Task: estimate the SevenNet-0 (machine-learned potential) result for In4NPAs2 [R3m] (+2% uniaxial strain along [1-100], other dimensions held) (remark: without LO-TO splitting).
Answer: maximum zone-center phonon frequency (no LO-TO splitting) 461 cm-1